Co2Ni2SnGe [P3m1], at 5 GPa; GGA-PBEsol; unit-cell parameter a: 4.031 angstrom; lattice constant c: 5.102 angstrom; density ρ: 9.866 g/cc; ⟨dNN⟩: 2.392 angstrom; average distance from the Sn site to its 14 nearest neighbors: 2.711 angstrom
AgGaSeTe [#156], uniaxial [0001] strain of -1.6%; GGA-PBEsol; unit-cell parameter a: 3.865 angstrom; lattice constant c: 6.766 angstrom; density ρ: 7.286 g/cc; ⟨dNN⟩: 2.753 angstrom; shortest Ag–neighbor distance in the first coordination shell: 2.793 angstrom; longest Ag–neighbour distance in the first coordination sphere: 3.159 angstrom
B1 FeO, (111) in-plane biaxial strain of +0.8%; GGA-PBEsol; unit-cell parameter a: 4.248 angstrom; density ρ: 6.227 g/cc; ⟨dNN⟩: 2.124 angstrom; shortest Fe–neighbor distance in the first coordination shell: 2.124 angstrom; longest Fe–neighbour distance in the first coordination sphere: 2.124 angstrom; strain perpendicular to the (111) plane: -1.130 % [observed: unstrained FeO (cubic, Fm-3m): density = 5700 kg/m³ (298 K); unstrained FeO (wüstite, Fm-3m): a = 4.307 Å (actual composition about Fe0.95O)]
Ti3Hf2C2N3 [R3m], -2.4% biaxial strain in the (0001) plane; GGA-PBE; unit-cell parameter a: 3.058 angstrom; lattice constant c: 38.57 angstrom; density ρ: 9.035 g/cc; ⟨dNN⟩: 2.162 angstrom; shortest Ti–neighbor distance in the first coordination shell: 2.127 angstrom; longest Ti–neighbour distance in the first coordination sphere: 2.180 angstrom